DFT results

An In atom (bonded to 6 O; to 7 O without the defect; 2.36 Å from the defect) at an O vacancy (charge 0; the missing O was bonded to 1 In and 2 Ga; nearest metals Ga at 1.7 Å, Ga at 2.0 Å, In at 2.4 Å, In at 2.9 Å and Ga at 3.7 Å) in amorphous In-Ga oxide (In:Ga = 2:1) was studied in r²SCAN (remark: such values missed their lab check, which had only other elements; a learned potential made the glass; it may ionize in a larger cell), where its ¹¹⁵In nuclear quadrupole coupling constant (C_Q) equals -180 MHz and its EFG asymmetry parameter η equals 0.52. Within LAK on r2SCAN geometries, an In atom (bonded to 5 O; 2.57 Å from the defect) at an O vacancy (charge +2; the missing O was bonded to 3 In and 1 Zn; nearest metals Zn at 2.1 Å, In at 2.4 Å, In at 2.5 Å, In at 2.6 Å and In at 3.1 Å) in amorphous InZnO_x (In/Zn = 5/1) (remark: such values missed their lab check, which had only other elements; a learned potential made the glass; the sign means little, as η is near 1) is found to have a ¹¹⁵In nuclear quadrupole coupling constant (C_Q) of 166 MHz. Within HSE06 on r2SCAN geometries, an In atom (bonded to 5 O; 3.12 Å from the defect) at interstitial H (charge -1; as H on metal; nearest metals Zn at 1.7 Å, In at 1.9 Å, In at 3.1 Å, Zn at 3.2 Å and In at 3.2 Å) in In-Ga-Zn oxide (amorphous, 4:1:1 metal atomic ratio) (remark: such values missed their lab check, which had only other elements; a learned potential made the glass; usually not the lowest form at this charge) is found to have a ¹¹⁵In nuclear quadrupole coupling constant (C_Q) of 71 MHz. Within r²SCAN, an In atom (bonded to 5 O; 3.37 Å from the defect) at an O vacancy holding one H (charge -1; as H on metal; the missing O was bonded to 3 In; nearest metals In at 1.7 Å, In at 1.9 Å, In at 2.2 Å, In at 3.3 Å and In at 3.7 Å) in amorphous InZnO_x (In/Zn = 2/1) (remark: such values missed their lab check, which had only other elements; a learned potential made the glass; it may ionize in a larger cell; metals trap two of the electrons, and in HSE06 such forms are almost never as stable as charge +1; the sign means little, as η is near 1) is found to have a ¹¹⁵In nuclear quadrupole coupling constant (C_Q) of -214 MHz and an EFG asymmetry parameter η of 0.92. Within HSE06 on r2SCAN geometries, an In atom (bonded to 6 O; 3.73 Å from the defect) at an O vacancy holding one H (charge +1; as H on metal; the missing O was bonded to 4 In; nearest metals In at 2.1 Å, In at 2.2 Å, In at 2.6 Å, In at 2.6 Å and In at 3.7 Å) in amorphous In-Ga-Zn oxide (In:Ga:Zn = 3:1:1) (remark: such values missed their lab check, which had only other elements; a learned potential made the glass) is found to have a ¹¹⁵In nuclear quadrupole coupling constant (C_Q) of 167 MHz. An In atom (bonded to 6 O; 3.15 Å from the defect) (the higher in coupling of 2 such) at interstitial H (charge -1; as a hydroxyl; nearest metals Zn at 2.5 Å, In at 2.7 Å, Zn at 2.7 Å, Zn at 2.8 Å and In at 3.1 Å) in In-Ga-Zn oxide (amorphous, 2:1:3 metal atomic ratio) was studied in r²SCAN (remark: such values missed their lab check, which had only other elements; a learned potential made the glass; metals trap two of the electrons, and in HSE06 such forms are almost never as stable as charge +1; includes a lasting rearrangement of the glass), where its ¹¹⁵In nuclear quadrupole coupling constant (C_Q) equals 151 MHz and its EFG asymmetry parameter η equals 0.53. Within r²SCAN, an In atom (bonded to 6 O at 2.06 to 2.61 Å) in amorphous In-Ga-Zn oxide (In:Ga:Zn = 10:1:1) (defect-free, quenched sample 5) (remark: such values missed their lab check, which had only other elements; a learned potential made the glass) is found to have a ¹¹⁵In nuclear quadrupole coupling constant (C_Q) of 252 MHz and an EFG asymmetry parameter η of 0.15. Within HSE06 on r2SCAN geometries, an In atom (bonded to 5 O; 3.87 Å from the defect) at interstitial H (charge -1; as H on metal; nearest metals Ga at 1.7 Å, In at 2.0 Å, Ga at 2.6 Å, In at 3.6 Å and Ga at 3.7 Å) in amorphous InGaO_x (In/Ga = 3/1) (remark: such values missed their lab check, which had only other elements; a learned potential made the glass; usually not the lowest form at this charge; the sign means little, as η is near 1) is found to have a ¹¹⁵In nuclear quadrupole coupling constant (C_Q) of 113 MHz. An In atom (bonded to 5 O; 3.54 Å from the defect) at interstitial H (charge -1; as H on metal; nearest metals Zn at 1.7 Å, Zn at 1.8 Å, Zn at 2.8 Å, Zn at 3.1 Å and In at 3.5 Å) in amorphous InZnO_x (In/Zn = 1/1) was studied in LAK on r2SCAN geometries (remark: such values missed their lab check, which had only other elements; a learned potential made the glass; usually not the lowest form at this charge), where its ¹¹⁵In nuclear quadrupole coupling constant (C_Q) equals 206 MHz. Within LAK on r2SCAN geometries, an In atom (bonded to 6 O; to 5 O without the defect; 2.88 Å from the defect) at interstitial H (charge -1; as a hydroxyl; nearest metals Zn at 2.2 Å, Zn at 2.4 Å, In at 2.5 Å, Zn at 2.7 Å and In at 2.7 Å) in In-Ga-Zn oxide (amorphous, 5:1:6 metal atomic ratio) (remark: such values missed their lab check, which had only other elements; a learned potential made the glass; it may ionize in a larger cell; metals trap two of the electrons, and in HSE06 such forms are almost never as stable as charge +1; the sign means little, as η is near 1) is found to have a ¹¹⁵In nuclear quadrupole coupling constant (C_Q) of 217 MHz. Within r²SCAN, an In atom (with a share of the trapped electrons; neighbours O at 2.10, 2.25, 2.26 and 2.30 Å; nearest metal In at 2.74 Å; 1.98 Å from the defect) at an O vacancy with one H 3.9 Å away (charge -1; as H on metal; the missing O was bonded to 2 In and 1 Ga; the metals nearest to the vacant site are In at 1.6 Å, In at 2.0 Å, In at 2.9 Å, In at 3.5 Å and Ga at 3.5 Å) in low-density amorphous InGaZnO₄ (5.24 g/cm³) (remark: such values missed their lab check, which had only other elements; a learned potential made the glass; metals trap two of the electrons, and in HSE06 such forms are almost never as stable as charge +1) is found to have a ¹¹⁵In nuclear quadrupole coupling constant (C_Q) of -376 MHz and an EFG asymmetry parameter η of 0.34. An In atom (bonded to 6 O at 2.09 to 2.30 Å) in In-Ga-Zn oxide (amorphous, 3:2:1 metal atomic ratio) (defect-free quenched configuration #4) was studied in r²SCAN (remark: such values missed their lab check, which had only other elements; a learned potential made the glass), where its ¹¹⁵In nuclear quadrupole coupling constant (C_Q) equals -166 MHz and its EFG asymmetry parameter η equals 0.59. An In atom (bonded to 6 O at 2.09 to 2.36 Å) in amorphous InZnO_x (In/Zn = 1/2) (defect-free quenched configuration #5) was studied in HSE06 on r2SCAN geometries (remark: such values missed their lab check, which had only other elements; a learned potential made the glass; the sign means little, as η is near 1), where its ¹¹⁵In nuclear quadrupole coupling constant (C_Q) equals 247 MHz. Within r²SCAN, an In atom (bonded to 5 O and 1 H; to 6 O without the defect; 2.01 Å from the defect) at an O vacancy holding one H (charge +1; as H on metal; the missing O was bonded to 1 In and 2 Ga; nearest metals Ga at 1.9 Å, In at 2.3 Å, Ga at 2.5 Å, Ga at 2.8 Å and Ga at 3.5 Å) in amorphous InGaO_x (In/Ga = 1/2) (remark: such values missed their lab check, which had only other elements; a learned potential made the glass) is found to have a ¹¹⁵In nuclear quadrupole coupling constant (C_Q) of -180 MHz and an EFG asymmetry parameter η of 0.45. Within r²SCAN, an In atom (bonded to 5 O and 1 H; to 6 O without the defect; 2.13 Å from the defect) at an O vacancy holding one H (charge -1; as H on metal; the missing O was bonded to 2 In, 1 Ga and 1 Zn; nearest metals In at 2.1 Å, Zn at 2.1 Å, Ga at 2.3 Å, In at 2.9 Å and Ga at 3.4 Å) in In-Ga-Zn oxide (amorphous, 2:3:1 metal atomic ratio) (remark: such values missed their lab check, which had only other elements; a learned potential made the glass; it may ionize in a larger cell; metals trap two of the electrons, and in HSE06 such forms are almost never as stable as charge +1) is found to have a ¹¹⁵In nuclear quadrupole coupling constant (C_Q) of 334 MHz and an EFG asymmetry parameter η of 0.66. An In atom (bonded to 4 O; 3.64 Å from the defect) at an O vacancy (charge 0; the missing O was bonded to 2 Ga and 1 Zn; nearest metals Zn at 1.5 Å, Ga at 1.8 Å, Ga at 2.1 Å, Zn at 3.1 Å and Zn at 3.3 Å) in amorphous In-Ga-Zn oxide (In:Ga:Zn = 1:1:2) was studied in HSE06 on r2SCAN geometries (remark: such values missed their lab check, which had only other elements; a learned potential made the glass; includes a lasting rearrangement of the glass; the sign means little, as η is near 1), where its ¹¹⁵In nuclear quadrupole coupling constant (C_Q) equals -213 MHz.